Calculated properties

## cubic lanthanum palladium sulfide LaPd3S4 [Pm-3n, No. 223], Va_Pd (q = 0), relative to the pure elements, supercell of 32 atoms
PBEsol results
formation energy E_f: 0.89 eV

## Ti2Ni3CuAl2 [P3m1], Co substituting for Ni (next to 3 Al, 1 Cu, 3 Ni and 4 Ti), 1 in 12
GAM results
remark: doubtful: it includes the strain energy of another functional's geometry
substitution energy: 0.46 eV

## trigonal Sb4AsTe7 [P-3m1, No. 164], Ge_As, 1 of 4 replaced
PBEsol+D3(BJ) results
remark: doubtful: it includes the strain energy of another functional's geometry
substitution energy: -0.57 eV

## trigonal intermetallic Ru4RhNi [P3m1, No. 156], (11-20) surface plane, t_film = 6.7 Å
PBEsol results
work function: 4.58 eV

## monoclinic zirconium vanadium oxide ZrVO4 [P2/c, No. 13], Cu_i (q = 0), cell size N_atoms = 24
PBE0 results
remark: doubtful
calculated largest energy gap near the Fermi level: 2.275 eV

## orthorhombic intermetallic Co3Ni [Pmmn, No. 59]
PBEsol+DMFT results
highest long-lived on-site d-electron moment in the paramagnetic (PM) phase: 0.826 Bohr magnetons
maximum instantaneous local moment of a d shell: 1.623 Bohr magnetons
ratio of the quasiparticle effective mass to the band mass: 2.267

## tetragonal intermetallic RhNiCu2 [I-4m2, No. 119], (100) surface plane, t_film = 5.5 Å
r²SCAN results
DOS within ~0.2 eV of E_F: 0.882 states/eV per atom
spin polarisation in the vicinity of the Fermi level: -69.94 %
largest atomic spin magnetic moment: 1.006 Bohr magnetons

## FeAl [Pm-3m], V substituting for Al, 1 in 16
PBEsol results
remark: doubtful
total spin magnetic moment of the cell: 9.368 Bohr magnetons

## monoclinic SnGe6Si9 [Pm, No. 6], P_Si (site 1 of 9), 1 of 18 replaced
SevenNet-0 (machine-learned potential) results
substitution energy: -0.16 eV

## MoNi8 [I4/mmm], (100) surface, 3.7 Å film
PBEsol results
calculated band gap: 0.00 eV

## Mg2CdZnO4 [Pm], neutral Cd vacancy (site 2 of 2), 32-atom cell
r²SCAN results
average outward displacement of the defect's nearest neighbors: 0.074 Å
displacement d_max of the most displaced host atom: 0.227 Å

## Ta4AlSi [I422], Ti substituting for Ta, 1 in 16
BEEF-vdW results
remark: doubtful: it includes the strain energy of another functional's geometry
substitution energy: -0.19 eV

## Nb2Ga [I4/mmm]
LAK results
DOS within ~0.4 eV of E_F: 0.817 states/eV per atom

## rhombohedral intermetallic PdNi3 [R-3m, No. 166], (11-20) surface plane, t_film = 6.4 Å
PBEsol results
net spin moment: 0.62 Bohr magnetons per atom

## orthorhombic magnesium titanium nitride MgTi4N5 [Immm, No. 71], N_i (q = 0), cell size N_atoms = 50
HSE06 results
DOS within ~0.4 eV of E_F: 0.221 states/eV per atom

## rhombohedral titanium niobium aluminum carbide Ti3Nb2Al2C3 [R3m, No. 160]
mTASK results
DOS within ~0.4 eV of E_F: 0.295 states/eV per atom

## orthorhombic intermetallic FeNi4Al3 [Cmmm, No. 65]
MS-PBEl results
remark: not the ground state
DOS within ~0.4 eV of E_F: 0.612 states/eV per atom
spin polarisation in the vicinity of the Fermi level: -25.89 %
largest atomic spin magnetic moment: 2.686 Bohr magnetons

## paramontroseite VO2 [Pnma], La substituting for V, 1 in 8
HSE06 results
remark: doubtful: the cell isn't fully relaxed
substitution energy: -2.52 eV

## tetragonal LiYF4 (YLF) [I41/a, No. 88], (001) surface plane, t_film = 8.0 Å
vdW-DF-cx results
remark: doubtful: it includes the strain energy of another functional's geometry
surface energy σ: 0.85 J m-2

## hexagonal intermetallic EuHgPb [P63mc, No. 186], (10-10) surface plane, t_film = 17.2 Å
HSEsol results
remark: doubtful
DOS within ~0.2 eV of E_F: 0.265 states/eV per atom

## monoclinic Ga3Al3P5As [P2, No. 3], Sn_Al (next to 1 As and 3 P), 1 of 6 replaced
r²SCAN results
a-axis lattice constant: 5.569 Å
length of lattice vector b: 5.548 Å
c-axis lattice parameter: 8.723 Å
average distance from the impurity site to the 4 nearest atoms: 2.563 Å
ΔV/V (per-atom volumes): 2.235 %

## orthorhombic rubidium silver vanadium selenide Rb2AgVSe4 [Fddd, No. 70], (100) surface plane, t_film = 4.4 Å
r²SCAN results
EA: 3.90 eV

## tetragonal SnGe9Si2 [P-4m2, No. 115], F_i (q = 0), cell size N_atoms = 48
HSE06 results
calculated largest energy gap near the Fermi level: 0.450 eV
calculated ε(lowest unoccupied) − ε(highest occupied): 0.000 eV

## cubic intermetallic TaTcIrAl [F-43m, No. 216], (110) surface plane, t_film = 6.5 Å
HSE12s results
work function: 4.66 eV